DFT results

Ba3CaPdO6 (R-3c), (02-21) surface, ending in O over O and Ba, from the bulk band edges / r2SCAN / ionization potential 4.32 eV
In2GeSe (I-42d), (101) surface, ending in half a plane of In over Se, from the bulk band edges / r²SCAN+rVV10 / ionization potential 5.14 eV
Nb₂MnBa₃O₉ (P3̄m1), (011̄2) facet, outermost layer half a layer of O, subsurface BaNbO, from the bulk band edges / HSE06 / ionization potential 5.05 eV
Sr2CaSnTe4 (P2/m), (111) surface, ending in Sr2CaSnTe4 over Sr2CaSnTe4, from the bulk band edges / r²SCAN+rVV10 / ionization potential 4.46 eV
NiCsCl₃ (P6₃/mmc), (101̄0) facet, outermost layer Cs, subsurface Cl, from the bulk band edges / r²SCAN+U+rVV10 / ionization potential 6.13 eV
V₂FeAg₃O₈ (C2/c), (114̄) facet, outermost layer O, subsurface O and O, from the bulk band edges / r²SCAN+U / ionization potential 6.89 eV
CuB₂S₄O₁₆ (P1̄), (1̄11) facet, outermost layer half a layer of O, subsurface 2 O, B, O, half a layer of O and O, from the bulk band edges / HSE06 / ionization potential 10.27 eV
VTiO₃ (R3c), (101̄1) facet, outermost layer half a layer of O, subsurface V, O and Ti, from the bulk band edges / r²SCAN+U / ionization potential 3.28 eV